Relaxed structures from a DFT study of interstitial Zn at the Al core of the 90° Shockley partial in AlAs (F-43m)

They can include metastable forms and reference structures, such as a clean host or a free molecule. Learned potentials proposed many of the starting structures, and made any amorphous part.

The defect in the dipole's cell (Al288As288Zn, charge +2), relaxed in r2SCAN:
577
Lattice="19.6482 -19.728 0.0167 22.0094 19.728 -0.0284 0 0 16.0645" pbc="T T T"
As 15.678 -13.556 0.011
Al 18.002 -12.731 0.01
As 10.991 -10.266 0.022
As 17.977 -10.267 0.012
As 24.892 -10.248 0.005
Al 27.203 -9.457 0.006
Al 13.325 -9.431 0.007
Al 20.299 -9.447 0.009
As 20.341 -6.985 0.012
As 27.228 -7.006 0.009
Al 15.72 -6.153 0.01
Al 22.66 -6.159 0.008
Al 29.536 -6.217 0.028
Al 8.606 -6.139 0.007
As 29.602 -3.751 0.02
As 15.856 -3.691 0.014
As 22.795 -3.696 0.005
Al 18.223 -2.869 0.008
Al 25.119 -2.864 -0.003
As 18.598 -0.425 0.016
Al 20.92 0.428 -0.003
Al 14.183 0.676 0.029
As 35.469 2.832 0.007
As 21.213 2.879 0.001
As 14.517 3.088 -0.005
Al 23.543 3.717 -0.003
Al 16.801 3.819 0.004
As 30.655 6.118 0.039
As 16.786 6.243 0.011
As 23.645 6.174 0.002
Al 12.175 6.99 -0.002
Al 19.086 7.027 0.004
Al 25.975 6.988 0.006
Al 32.991 6.971 0.003
As 12.156 9.422 0.002
As 19.075 9.47 0.008
As 26.003 9.452 0
Al 14.46 10.221 0.034
Al 21.375 10.287 -0.002
Al 28.33 10.274 0.01
As 21.314 12.742 -0.009
As 28.294 12.742 -0.01
Al 16.717 13.483 -0.001
Al 23.619 13.557 -0.016
Al 30.64 3.635 0.099
As 14.426 12.663 0.078
Al 31.918 -3.02 0.231
As 32.473 -0.612 0.741
As 34.773 -0.617 1.748
As 12.249 -3.589 1.927
As 28.852 -0.476 1.944
Al 24.383 0.428 1.941
As 11.016 2.903 1.923
As 16.968 -16.844 2.009
Al 19.277 -16.011 2.011
As 19.168 -13.555 2.015
As 26.049 -13.518 1.994
Al 14.478 -12.761 2.021
Al 21.476 -12.731 2.015
As 14.476 -10.278 2.02
As 21.449 -10.274 2.015
As 28.336 -10.277 2.013
Al 30.651 -9.521 2.021
Al 9.827 -9.41 2.033
Al 16.812 -9.447 2.022
Al 23.754 -9.446 2.018
As 30.641 -7.091 2.021
As 16.857 -6.975 2.03
As 23.789 -6.991 2.014
As 9.837 -6.914 2.014
Al 19.197 -6.16 2.021
Al 26.098 -6.187 2.014
Al 12.188 -6.083 1.977
As 4.979 -3.711 2.012
As 19.334 -3.696 2.027
As 26.198 -3.726 2.005
Al 35.145 -3.049 2.018
Al 21.676 -2.861 2.01
Al 28.503 -2.934 2.02
Al 7.289 -2.843 2.015
Al 14.682 -2.818 1.986
As 6.672 -0.439 1.967
As 15.15 -0.384 2.009
As 22.031 -0.411 1.996
Al 4.395 0.413 1.969
Al 17.488 0.423 2.012
Al 39.306 0.432 1.965
As 4.191 2.876 1.98
As 17.785 2.876 2.023
As 24.704 2.877 1.997
Al 34.197 3.588 2.02
Al 20.095 3.708 2.017
Al 27.069 3.682 2.005
Al 6.448 3.771 1.968
Al 13.336 3.782 2.01
As 34.15 6.084 2.003
As 13.298 6.212 2.019
As 20.187 6.165 2.014
As 27.146 6.15 2.011
Al 8.696 7.018 1.992
Al 15.617 6.99 2.024
Al 22.498 6.997 2.012
As 15.611 9.43 2.038
As 29.514 9.447 2.021
As 22.52 9.457 2.009
Al 17.911 10.254 2.019
Al 24.836 10.277 2.007
As 17.862 12.706 2.018
As 24.791 12.737 1.997
Al 20.152 13.546 2.002
Al 27.108 13.56 2
As 20.025 16.005 1.985
Al 22.309 16.848 1.977
As 21.976 19.305 1.976
Al 32.931 -6.307 2.127
Al 29.49 6.96 2.051
As 31.767 2.783 2.155
As 32.887 -3.872 2.267
Al 31.08 0.413 2.477
Al 10.212 0.551 2.505
Al 7.944 0.61 3.76
As 38.104 -0.424 3.914
Al 27.706 0.416 3.9
Al 35.728 0.419 3.884
As 20.433 -16.85 4.017
Al 22.727 -16.016 4.019
As 15.676 -13.564 4.024
As 22.624 -13.564 4.022
Al 18.002 -12.737 4.023
Al 24.917 -12.734 4.024
As 10.992 -10.276 4.034
As 17.979 -10.275 4.024
As 24.883 -10.288 4.023
Al 20.301 -9.454 4.024
Al 27.185 -9.494 4.024
Al 13.317 -9.408 4.022
As 27.185 -7.057 4.023
As 20.344 -6.993 4.023
As 13.337 -6.916 4.013
Al 29.499 -6.34 4.029
Al 22.66 -6.164 4.021
Al 15.693 -6.115 4.028
Al 8.672 -6.03 4.019
As 29.49 -3.922 4.01
As 36.277 -3.773 4.049
As 22.79 -3.705 4.015
As 15.791 -3.637 4.037
As 8.69 -3.506 3.995
Al 3.775 -2.879 4.017
Al 18.182 -2.85 4.026
Al 25.108 -2.883 4.01
Al 11.172 -2.828 4.014
As 11.823 -0.468 3.957
As 3.41 -0.427 4.024
As 25.407 -0.427 3.98
Al 1.094 0.424 4.004
Al 14.095 0.429 4.047
Al 20.899 0.425 4.016
As 28.219 2.838 4.034
As 14.343 2.882 4.025
As 21.219 2.875 4.02
As 35.45 2.861 4.008
As 7.572 3.018 3.976
Al 16.653 3.704 4.026
Al 23.55 3.71 4.008
Al 37.791 3.703 3.985
Al 9.858 3.805 4.019
As 9.87 6.233 3.985
As 16.731 6.156 4.03
As 23.655 6.174 4.014
Al 12.171 7.024 4.027
Al 19.04 6.98 4.02
Al 25.984 6.999 4.016
Al 32.992 6.96 4.018
As 19.057 9.433 4.021
As 12.153 9.454 4.023
As 26.023 9.472 4.013
Al 21.359 10.27 4.016
Al 28.352 10.312 4.022
As 21.311 12.729 4.009
As 28.351 12.801 4.003
Al 16.72 13.5 4.035
Al 23.615 13.554 4.003
As 23.485 16.013 3.986
Al 18.873 16.851 3.984
As 18.533 -0.402 4.058
As 30.65 6.11 4.082
Al 14.469 10.213 4.053
As 14.446 12.645 4.094
Al 30.625 3.628 4.15
Al 31.7 -3.045 4.27
As 31.188 -0.627 4.802
As 28.879 -0.623 5.78
As 34.799 -0.481 5.924
As 7.003 -0.344 5.889
Al 39.284 0.425 5.933
As 16.956 -16.848 6.022
Al 19.275 -16.02 6.025
As 19.164 -13.562 6.032
As 26.074 -13.524 6.036
Al 14.512 -12.722 6.033
Al 21.475 -12.741 6.033
As 14.492 -10.251 6.026
As 21.443 -10.283 6.033
As 28.344 -10.278 6.031
Al 23.749 -9.459 6.03
Al 9.826 -9.411 6.04
Al 16.824 -9.435 6.028
As 16.865 -6.969 6.022
As 23.775 -7.007 6.031
As 9.833 -6.916 6.031
Al 19.202 -6.158 6.027
Al 26.085 -6.221 6.035
Al 12.187 -6.093 6.05
As 26.159 -3.769 6.027
As 5.028 -3.675 6.011
As 19.338 -3.698 6.02
Al 28.466 -3.042 6.007
Al 21.678 -2.864 6.021
Al 35.12 -2.944 6.038
Al 7.351 -2.802 5.989
As 22.026 -0.416 6.014
Al 4.627 0.427 5.966
Al 24.352 0.439 5.999
Zn 10.998 0.551 5.965
As 4.236 2.874 5.999
As 17.757 2.868 6.035
As 24.687 2.885 6.022
As 10.985 2.959 5.991
Al 20.076 3.701 6.023
Al 27.039 3.704 6.019
Al 34.274 3.7 6.05
Al 6.492 3.762 6.032
Al 13.264 3.774 6.026
As 13.307 6.211 6.023
As 20.181 6.162 6.026
As 27.136 6.166 6.03
As 34.197 6.164 6.025
Al 8.721 7.011 6.013
Al 15.614 6.99 6.042
Al 22.495 6.995 6.021
As 22.524 9.458 6.022
As 29.51 9.46 6.036
Al 17.916 10.245 6.031
Al 24.842 10.284 6.019
As 17.876 12.693 6.03
As 24.808 12.751 6.008
Al 20.158 13.555 6.015
Al 27.128 13.585 6.006
As 20.032 16.017 5.995
Al 22.32 16.856 5.993
As 21.983 19.312 5.967
Al 30.652 -9.501 6.053
As 30.641 -7.066 6.058
Al 32.942 -6.298 6.114
As 12.248 -3.611 6.085
Al 14.656 -2.795 6.075
Al 17.379 0.423 6.08
Al 29.477 6.981 6.066
As 15.616 9.43 6.059
As 32.905 -3.86 6.199
As 14.984 -0.34 6.192
As 31.944 2.835 6.173
Al 32.589 0.456 6.488
As 25.564 -0.421 7.945
Al 27.946 0.42 7.912
Al 35.951 0.401 7.884
As 20.448 -16.852 8.025
Al 22.744 -16.023 8.028
As 15.678 -13.554 8.043
As 22.64 -13.563 8.034
Al 18.003 -12.729 8.04
Al 24.926 -12.702 8.035
As 17.976 -10.265 8.04
As 24.901 -10.256 8.038
Al 27.213 -9.466 8.044
Al 13.325 -9.437 8.043
Al 20.299 -9.447 8.039
As 13.37 -6.965 8.033
As 20.34 -6.985 8.039
As 27.231 -7.012 8.045
Al 15.718 -6.151 8.037
Al 22.659 -6.16 8.038
Al 8.603 -6.139 8.041
As 36.273 -3.795 8.024
As 8.512 -3.682 8.028
As 15.854 -3.691 8.032
As 22.794 -3.697 8.031
Al 3.824 -2.858 8.027
Al 18.217 -2.869 8.035
Al 25.118 -2.866 8.026
Al 10.846 -2.842 8.012
As 10.211 -0.475 7.965
As 3.521 -0.4 8.002
As 18.593 -0.427 8.021
As 38.251 -0.435 7.966
Al 1.145 0.423 7.992
Al 7.954 0.436 8.019
Al 20.913 0.427 8.011
As 35.472 2.835 8.04
As 7.643 2.897 8.014
As 21.209 2.878 8.03
As 28.25 2.859 8.004
As 14.408 3.023 8.04
Al 23.539 3.717 8.027
Al 37.796 3.712 8.014
Al 9.895 3.793 8.003
Al 16.699 3.766 8.042
As 9.865 6.225 8.021
As 16.766 6.205 8.048
As 23.643 6.174 8.033
Al 12.17 7.004 8.031
Al 19.065 7.01 8.038
Al 25.972 6.99 8.038
Al 32.989 6.973 8.036
As 12.159 9.435 8.034
As 19.074 9.46 8.041
As 26.001 9.454 8.032
Al 21.375 10.29 8.03
Al 28.326 10.276 8.043
As 28.294 12.743 8.023
As 21.328 12.75 8.024
Al 16.72 13.487 8.031
Al 23.636 13.576 8.017
As 23.521 16.038 7.999
Al 18.878 16.831 8.006
As 10.988 -10.265 8.055
Al 29.536 -6.219 8.06
As 29.601 -3.753 8.053
Al 30.639 3.635 8.131
As 30.654 6.117 8.071
Al 14.464 10.227 8.067
As 14.429 12.669 8.11
Al 31.915 -3.021 8.263
Al 13.979 0.626 8.315
As 32.467 -0.612 8.773
Al 11.683 0.596 9.544
As 34.767 -0.617 9.777
As 12.278 -3.595 9.946
As 16.979 -16.841 10.035
Al 19.291 -16.012 10.033
As 19.174 -13.555 10.041
As 26.07 -13.525 10.035
Al 21.483 -12.733 10.038
As 21.451 -10.275 10.043
Al 23.756 -9.447 10.046
As 23.788 -6.991 10.044
Al 19.197 -6.161 10.049
Al 26.097 -6.188 10.045
Al 12.198 -6.08 10.013
As 19.338 -3.699 10.05
As 26.195 -3.725 10.036
Al 35.143 -3.047 10.048
Al 21.68 -2.86 10.036
Al 14.719 -2.828 10.03
As 28.848 -0.476 9.975
As 22.049 -0.412 10.005
Al 4.613 0.425 10.047
Al 24.394 0.429 9.961
Al 39.327 0.436 9.975
As 4.229 2.873 10.025
As 10.999 2.936 10.008
As 17.784 2.874 10.044
As 24.711 2.879 10.022
Al 34.195 3.589 10.05
Al 20.091 3.712 10.042
Al 27.073 3.684 10.034
Al 6.486 3.761 9.992
Al 13.261 3.821 10.029
As 34.149 6.086 10.034
As 20.19 6.169 10.045
As 27.149 6.153 10.04
Al 8.72 7.001 10.03
Al 22.5 7.004 10.042
As 22.526 9.465 10.04
Al 17.917 10.261 10.049
Al 24.843 10.291 10.039
As 17.869 12.713 10.049
As 24.808 12.756 10.03
Al 20.159 13.553 10.032
Al 27.128 13.589 10.033
As 20.037 16.012 10.014
Al 22.324 16.854 10.002
As 22.009 19.311 9.962
Al 14.477 -12.76 10.054
As 14.476 -10.278 10.057
As 28.343 -10.289 10.055
Al 30.652 -9.517 10.052
Al 9.829 -9.402 10.067
Al 16.812 -9.449 10.051
As 30.64 -7.088 10.055
As 16.858 -6.979 10.055
As 9.841 -6.905 10.051
As 5.026 -3.673 10.05
Al 28.501 -2.935 10.051
Al 7.35 -2.805 10.063
As 6.985 -0.351 10.125
As 15.296 -0.428 10.088
Al 17.574 0.415 10.061
As 13.311 6.247 10.052
Al 15.623 7.003 10.054
Al 29.492 6.964 10.082
As 15.619 9.441 10.07
As 29.517 9.451 10.052
Al 32.931 -6.305 10.158
As 31.766 2.783 10.186
As 32.885 -3.871 10.299
Al 31.077 0.413 10.509
As 11.856 -0.397 11.854
As 38.105 -0.423 11.92
Al 27.706 0.417 11.932
Al 35.728 0.419 11.906
As 20.431 -16.849 12.044
Al 22.726 -16.015 12.043
Al 18.002 -12.736 12.048
Al 24.915 -12.733 12.047
As 29.488 -3.921 12.044
As 22.789 -3.701 12.046
Al 3.776 -2.879 12.041
Al 25.107 -2.879 12.041
Al 11.201 -2.777 11.998
As 3.406 -0.428 11.995
As 25.405 -0.423 12.011
Al 1.091 0.425 11.999
Al 20.971 0.426 12.046
As 14.352 2.876 12.016
As 21.237 2.88 12.04
As 35.45 2.861 12.035
As 7.563 3.01 12.045
Al 16.66 3.703 12.046
Al 23.563 3.716 12.034
Al 37.791 3.703 12.009
Al 9.855 3.764 11.994
As 9.879 6.201 12.046
As 23.663 6.179 12.043
Al 12.169 7.03 12.048
Al 25.99 7.005 12.046
As 26.028 9.477 12.043
Al 21.361 10.272 12.048
As 21.312 12.73 12.04
As 28.359 12.809 12.037
Al 23.616 13.555 12.034
As 23.485 16.013 12.017
Al 18.872 16.852 12.009
As 15.677 -13.564 12.053
As 22.623 -13.562 12.05
As 10.993 -10.274 12.067
As 17.979 -10.274 12.053
As 24.882 -10.287 12.054
Al 20.3 -9.452 12.051
Al 27.184 -9.493 12.055
Al 13.317 -9.405 12.059
As 27.184 -7.056 12.056
As 20.343 -6.992 12.053
As 13.341 -6.911 12.053
Al 29.498 -6.34 12.063
Al 22.659 -6.161 12.051
Al 15.705 -6.134 12.064
Al 8.682 -6.015 12.059
As 36.277 -3.772 12.077
As 15.82 -3.666 12.072
As 8.71 -3.487 12.054
Al 18.207 -2.856 12.058
As 18.643 -0.418 12.081
Al 14.165 0.407 12.07
As 28.22 2.84 12.065
As 30.651 6.111 12.113
As 16.737 6.156 12.058
Al 19.044 6.982 12.051
Al 32.992 6.961 12.05
As 19.059 9.435 12.053
As 12.15 9.458 12.059
Al 14.468 10.214 12.082
Al 28.358 10.319 12.052
As 14.445 12.646 12.125
Al 16.719 13.501 12.064
Al 7.946 0.6 12.23
Al 30.626 3.629 12.182
Al 31.699 -3.045 12.302
As 31.187 -0.626 12.835
Al 10.249 0.565 13.387
As 28.878 -0.62 13.813
Al 39.261 0.421 13.944
As 16.944 -16.851 14.048
Al 19.26 -16.018 14.048
As 4.986 -3.711 14.047
Al 28.465 -3.04 14.04
Al 7.296 -2.838 14.029
As 34.806 -0.481 13.952
As 6.677 -0.436 14.032
Al 4.403 0.417 14.042
Al 24.366 0.441 14.041
As 4.194 2.879 14.045
As 17.793 2.879 14.05
Al 20.105 3.708 14.045
Al 13.349 3.777 14.031
As 13.303 6.207 14.047
Al 8.703 7.011 14.035
As 24.794 12.736 14.041
Al 20.152 13.55 14.045
Al 27.111 13.56 14.037
As 20.02 16.011 14.023
Al 22.304 16.851 14.018
As 21.948 19.306 13.954
As 19.157 -13.56 14.06
As 26.053 -13.516 14.073
Al 14.514 -12.723 14.064
Al 21.466 -12.736 14.057
As 14.494 -10.252 14.06
As 21.439 -10.279 14.063
As 28.339 -10.279 14.065
Al 23.744 -9.454 14.058
Al 30.648 -9.502 14.087
Al 9.832 -9.406 14.074
Al 16.827 -9.44 14.063
As 30.639 -7.067 14.092
As 16.871 -6.976 14.062
As 23.772 -7.002 14.062
As 9.843 -6.907 14.066
Al 32.941 -6.299 14.145
Al 19.206 -6.161 14.063
Al 26.082 -6.215 14.065
Al 12.19 -6.062 14.08
As 26.157 -3.764 14.059
As 19.347 -3.701 14.06
As 12.253 -3.552 14.102
Al 21.686 -2.862 14.058
Al 35.121 -2.945 14.067
Al 14.695 -2.818 14.1
As 15.167 -0.386 14.127
As 22.047 -0.415 14.067
Al 17.51 0.426 14.077
As 11.028 2.899 14.093
As 24.691 2.889 14.054
Al 27.043 3.707 14.052
Al 34.275 3.698 14.08
Al 6.45 3.773 14.057
As 20.192 6.167 14.056
As 27.14 6.17 14.061
As 34.198 6.163 14.056
Al 15.619 6.99 14.065
Al 22.504 6.995 14.051
Al 29.481 6.985 14.097
As 15.611 9.429 14.088
As 22.523 9.455 14.053
As 29.514 9.465 14.067
Al 17.914 10.244 14.061
Al 24.84 10.275 14.051
As 17.87 12.69 14.06
As 32.904 -3.861 14.23
As 31.945 2.835 14.205
Al 32.594 0.455 14.518
Al 27.947 0.421 15.949
Al 35.954 0.398 15.917
As 3.311 -0.442 16.033
As 10.045 -0.44 15.992
As 25.565 -0.419 15.99
As 38.256 -0.434 15.999
Al 1.006 0.415 16.024
Al 7.711 0.416 16.031
Al 11.74 1.269 16.034
As 7.586 2.886 16.044
As 28.25 2.861 16.039
Al 37.792 3.71 16.046
Al 9.804 3.82 16.04
As 9.856 6.234 16.048
As 23.48 16.013 16.03
Al 18.873 16.829 16.038
As 20.407 -16.852 16.058
Al 22.698 -16.01 16.061
As 22.618 -13.554 16.066
Al 24.902 -12.692 16.066
As 13.368 -6.952 16.06
As 36.269 -3.798 16.056
As 8.507 -3.669 16.057
Al 3.772 -2.882 16.057
Al 10.853 -2.843 16.051
